DFT results

[PET-MAD-S 1.6 (machine-learned potential)] Cu5Zn2Al (space group #139) (remark: without LO-TO splitting): top optical phonon = 306 cm-1